Simulation summary

Task: estimate the DFT-r2SCAN result for tetragonal Na2LiTaS4 [P-42m, no. 111].
Answer: lowest optical phonon frequency at Γ (imaginary shown as negative) 42.99 1/cm, average electronic part of the relative permittivity 2.417, orientationally averaged refractive index in the long-wavelength limit 1.555 and ne − no 0.079

Task: estimate the DFT-HSE06 result for orthorhombic TaWNb2P4 [Fmm2, no. 42].
Answer: calculated VBM–CBM gap 0.0 eV

Q: What does WC give for orthorhombic Mg3HgS4 [Cmmm, no. 65] (remark: doubtful: the gap is so narrow that the bands may be inverted)?
A: The CBM effective mass is 0.29 m₀.

Q: What does DFT-PBEsol give for tetragonal CsGaF4 [P4/mmm, no. 123]?
A: The static dielectric constant ε0 is 10.

Q: What does PBEsol+DMFT give for MoTeS4 [P2/m] (+2% biaxial strain in the (100) plane)?
A: The max. long-lived d moment (PM state) is 1.767 μ_B and the largest instantaneous d-shell magnetic moment is 2.364 μ_B.

Q: What does r2SCAN+rVV10 give for orthorhombic Al3Ni2 [Immm, no. 71] ((100) biaxial strain, ε = +1%)?
A: The atomic volume is 13 Å³/atom.

Task: estimate the GAM result for tetragonal Y4P3Se [I4/mmm, no. 139].
Answer: formation energy per atom -1.1 eV/atom

Q: What does DFT-HSE06 give for trigonal CsAgHfF6 [P312, no. 149] ([1-100]–[11-20] shear strain: +4.5%)?
A: The lowest optical phonon frequency at Γ (imaginary shown as negative) is 33.87 1/cm.